With r2SCAN+rVV10, we obtain for Gd2S3-type scandium oxide(100) surface [Pnma, No. 62] (5.6 Å thick film) a surface energy of 1.1 J/m².
Calculations on P2SrZn2 [I4/mmm, No. 139] with r2SCAN+D4 yield a formation energy of -0.7 eV per atom.
With r2SCAN meta-GGA, we obtain for Zn2Si33C35 [R3] (far pair) a lattice constant a of 8.180 Å, a lattice constant c of 37.95 Å and a shortest distance between the two Zn atoms of 4.972 Å.
With mBEEF, we obtain for Ga substituting for Zn (site 3 of 6) in Mg2Zn6S5Se3 [P3m1] (1 in 18) a net spin moment of the cell of 0.999 μB and a largest spin moment on one atom of 0.317 μB.
Calculations on Al4MgSr(10-10) surface [P6/mmm, No. 191] (12.0 Å thick film) with r2SCAN+SOC (remark: doubtful) yield a density of states within about 0.2 eV of the Fermi level of 0.392 states/eV per atom.
Calculations on a neutral Ru vacancy defect (Vac_Ru) (12-fold site) in Ru7Si6Zr4 [Im-3m, No. 229] (34-atom supercell, referenced to the pure elements) with DFT (PBEsol) yield a formation energy of 2.0 eV.
With r2SCAN meta-GGA, we obtain for In substituting for Cr in CrWN2 [Cm] (1 in 8) (remark: doubtful: it includes the strain energy of another functional's geometry) a substitution energy of 3.3 eV.
With r2SCAN meta-GGA, we obtain for a neutral Ag vacancy (site 2 of 5) in Ag5In3 [P3m1] (32-atom cell, Ag-rich) (remark: doubtful) a formation energy of 0.6 eV.